* orthorhombic NbNi2 [Immm, #71], +3.6% (001) biaxial strain, out-of-plane dimension fixed: LDA+SOC density of states within about 0.2 eV of the Fermi level 0.781 states/eV per atom, mean Fermi velocity 3.367 10⁵ m/s
* Hf2IrAg [P4/mmm]: r2SCAN+D3(BJ)+SOC density of states within about 0.2 eV of the Fermi level 0.649 states/eV per atom, mean Fermi velocity 3.874 10⁵ m/s
* cubic NbCo5 [F-43m, #216], pressurized to 6 GPa: r2SCAN+rVV10 density of states within about 0.2 eV of the Fermi level 1.154 states/eV per atom, spin polarisation near the Fermi level -59.54 %, largest spin moment on one atom 1.738 μB
* tetragonal Pt5Au [P4/mmm, #123]: r²SCAN density of states within about 0.2 eV of the Fermi level 1.386 states/eV per atom
* orthorhombic W2VSi2Ge [Cmmm, #65]: LDA density of states within about 0.2 eV of the Fermi level 0.683 states/eV per atom
* tetragonal La3ZnGa2 [P4/mmm, #123]: PBEsol+SOC density of states within about 0.2 eV of the Fermi level 0.897 states/eV per atom
* Nb3Al5 [Pmmm]: r²SCAN density of states within about 0.2 eV of the Fermi level 0.498 states/eV per atom
* rhombohedral Nb2V3Al [R-3m, #166], (11-20) biaxial strain, ε = +1.2%: LDA density of states within about 0.2 eV of the Fermi level 1.055 states/eV per atom
* NbAuAl [P63/mmc]: r²SCAN density of states within about 0.2 eV of the Fermi level 0.612 states/eV per atom
* NbAuAl2 [P4/mmm], +1% biaxial strain in the (100) plane: PBEsol density of states within about 0.2 eV of the Fermi level 0.349 states/eV per atom, mean Fermi velocity 4.789 10⁵ m/s, energy relative to the unstrained cell 2.247 meV/atom, mean in-plane stress, positive in tension 2.183 GPa
* tetragonal Pd4Se [P-42_1c, #114], -3% (001) biaxial strain, out-of-plane dimension fixed: r²SCAN density of states within about 0.2 eV of the Fermi level 0.422 states/eV per atom, energy relative to the unstrained cell 31.68 meV/atom, mean in-plane stress, positive in tension -11.64 GPa
* orthorhombic TiRu7 [Fmm2, #42]: PBEsol density of states within about 0.2 eV of the Fermi level 0.907 states/eV per atom, shear modulus (Hill average) 169.6 GPa, Young's modulus (Hill average) 430.7 GPa, Poisson's ratio (Hill average) 0.270, longitudinal speed of sound in a polycrystal 6.809 km/s, transverse speed of sound in a polycrystal 3.823 km/s